First-principles data

Task: estimate the r2SCAN result for F at the Au Σ11 (113) symmetric tilt GB with [11̄0] tilt axis (fcc) (solute concentration at the boundary of 1 atom/0.71 nm²) (remark: not checked against measurements).
Answer: free-surface segregation energy from a substitutional site in bulk Au (negative if bound) (solute at its most stable site on either fracture surface) -1.19 eV